atomic Ru adsorbed on the Si-terminated (210) facet of RuSi (structure type CsCl), ideal surface with the energetically preferred termination by RPBE (remark: the same calculation in r2SCAN missed its lab check on pure metals' adatoms; uses lower magnetic states in which it wasn't relaxed; this ideal face wouldn't be stable in equilibrium) -> hopping barrier along [001] 1.16 eV, Arrhenius activation energy for diffusion (formation + migration) in direction [001], stoichiometric material at 300 °C 2.08 eV
diffusion of the interstitial H along the Σ5 (210)[001] symmetric tilt grain boundary in diamond-cubic Si, q = -1 by DFT (r2SCAN) (remark: not checked against measurements; no finite-size charge correction) -> migration barrier Em, [001] direction 0.74 eV, migration barrier Em, [1-20] direction 0.99 eV, minimum migration barrier over directions, relative to the bulk value 0.33 eV
diffusion of the Ni vacancy along the Σ9 (221)[1-10] symmetric tilt grain boundary in CsCl-type NiAl by RPBE (remark: not checked against measurements) -> migration barrier Em, [1-10] direction 1.54 eV, migration barrier Em, [11-4] direction 1.78 eV, minimum migration barrier over directions, relative to the bulk value -0.84 eV, migration barrier in the easiest direction minus the bulk's, plus the segregation energy -0.97 eV
scandium trialuminide (Al3Sc) (space group Pm-3m), sodium diffusion by exchange with a vacancy, on the Al sublattice, in a pair with one Al vacancy by DFT (r2SCAN) (remark: not checked against measurements; activation energies built on it missed their lab check) -> migration energy for three-dimensional diffusion 1.12 eV, E_saddle,max (solute hops) − E_min (solute–vacancy pair) 0.25 eV
TiAlN2 (space group I4_1/amd), zinc diffusion by exchange with a vacancy, ordered alloy, substitutional on the N site, paired with a N vacancy by RPBE on r2SCAN geometries (remark: not checked against measurements; activation energies built on it missed their lab check) -> migration energy for three-dimensional diffusion 3.13 eV, E_saddle,max (solute hops) − E_min (solute–vacancy pair) 0.75 eV
tungsten carbide (WC) (space group P-6m2), Mn_i migration by RPBE on r2SCAN geometries (remark: not checked against measurements) -> in-plane migration barrier, (001) plane 2.90 eV, upper-bound activation energy for migration in three dimensions 4.19 eV, highest saddle-point energy along the Mn diffusion path relative to bulk Mn 9.36 eV
Cu vacancy on Al-terminated D513 Cu2Al3(0001), surface atoms displaced to the lowest-energy structure found in the as-cut cell by RPBE (remark: the same calculation in r2SCAN missed its lab check on pure metals' adatoms; its lowest form is Al vacancy plus Al on Cu's site; a lower path may exist; this form of the face wouldn't be stable in equilibrium) -> migration energy Em 1.35 eV, sum of formation and migration energies for diffusion, stoichiometric composition at 300 °C 1.89 eV, saddle-point energy relative to the unreconstructed defect 1.05 eV
tungsten disilicide (WSi2) (space group I4/mmm), V_Si migration, self-diffusion by optB86b-vdW on r2SCAN geometries (remark: not checked against measurements; activation energies built on it missed their lab check) -> in-plane migration barrier, (001) plane 0.61 eV, upper-bound activation energy for migration in three dimensions 1.06 eV
molybdenum mononitride (MoN) (space group Pnma), cobalt diffusion by exchange with a vacancy, Mo-site substitution plus Mo vacancy, b < c < a cell convention by HSE06 on r2SCAN geometries (remark: not checked against measurements; the perfect host can distort, which makes this less sure; a hybrid on so coarse a k-mesh is unreliable in a metal; activation energies built on it missed their lab check) -> activation energy for migration in the [010] direction 2.46 eV
Y adatom on Al-terminated D019 Al3Y(10-11), ideal surface with the energetically preferred termination by DFT (r2SCAN) (remark: this method missed its lab check on pure metals' adatoms; its lowest form is Y on Al's site plus Al adatom; a lower path may exist; uses lower magnetic states in which it wasn't relaxed; this ideal face wouldn't be stable in equilibrium) -> migration barrier across [010] 1.37 eV, total activation energy of diffusion (E_form + E_mig), direction perpendicular to [010], stoichiometric crystal at 300 °C 2.85 eV, migration energy perpendicular to [010] referenced to the lowest metastable state on the path 0.98 eV
the Si vacancy on Si-terminated B20 RhSi(110), ideal cut, lowest-energy termination by DFT (PBEsol) (remark: the same calculation in r2SCAN missed its lab check on pure metals' adatoms; a lower path may exist) -> migration barrier across [001] 2.23 eV, total activation energy of diffusion (E_form + E_mig), direction perpendicular to [001], stoichiometric crystal at 300 °C 2.91 eV
NiSi (space group Pnma), Cu migration by the interstitial mechanism, axes b < a < c by RPBE on r2SCAN geometries (remark: not checked against measurements) -> activation energy for migration in the [010] direction 1.39 eV, in-plane migration barrier, (100) plane 1.48 eV, migration energy for three-dimensional diffusion 1.58 eV, highest saddle-point energy along the Cu diffusion path relative to bulk Cu 3.04 eV, energy cost of the true interstitial over the most stable form, where it replaces a host atom on its site 0.28 eV, migration barrier for purely interstitial diffusion, without occupying a host lattice site 1.20 eV
tantalum disilicide (TaSi2) (space group P6_222), platinum diffusion by exchange with a vacancy, on the Si sublattice, in a pair with one Si vacancy by DFT (r2SCAN) (remark: not checked against measurements; activation energies built on it missed their lab check) -> activation energy for migration in the [001] direction 0.95 eV, upper-bound activation energy for migration in three dimensions 1.01 eV, E_saddle,max (solute hops) − E_min (solute–vacancy pair) 0.95 eV
β-Si3N4 (space group P63/m), Mg migration by the interstitial mechanism, path: the lowest for long-range travel along one line, charge +2 by DFT (PBEsol) (remark: not checked against measurements) -> diffusion energy barrier 0.09 eV, ΔVm (> 0 if the migration barrier rises under compression) 0.1 Å^3, dE_m/dε for in-plane biaxial strain, (001) plane (ε > 0 in tension) -11 meV/%, slope of the hopping barrier versus tensile strain for uniaxial loading along [100] -3 meV/%
zinc-blende Si0.5Ge0.5, Sn_i migration, an ordered alloy, path: the lowest for long-range travel, charge 0 by hybrid DFT (HSE06) (remark: not checked against measurements) -> diffusion energy barrier 1.18 eV